Computed values

## a-Al2O3 with OH coverage of 7.2 nm⁻², surface Al atom (bonded to 4 O; 3.0 Å below the adsorbate-free surface's top heavy atom) beside reacted ZrCp(NMe2)3 (turned into C11H24N3Zr (with H from the slab, on O)), adsorbate coverage of 0.45 per nm²
r2SCAN ΔSCF on r2SCAN+rVV10 geometries results
remark: its lab check passed, but had no case like this; one small patch, and a learned potential made the glass; the surface is metastable, as it has a lower form; its calibration, in a metal, may not carry over; other products may be lower
core-level Al 2p3/2 binding energy (from the vacuum level of the adsorbate-free surface, calibrated to one measured line): 79.38 eV

## bare Al(111) surface, surface Al atom (bonded to 9 Al, and to Si of the adsorbate; 0.1 Å above the adsorbate-free surface's top heavy atom) beside intact adsorbed Si2Cl6, adsorbate coverage of 0.91 per nm²
PBEsol ΔSCF on r2SCAN+rVV10 geometries results
remark: its lab check passed, but had no case like this; partly dissociated, with a bond stretched by over 18%; at best metastable, as a reacted form is lower
core-level Al 2p3/2 binding energy (from the Fermi level, calibrated to one measured line): 72.59 eV
core-level Al 2p3/2 binding-energy shift (relative to the substrate's own line): -0.05 eV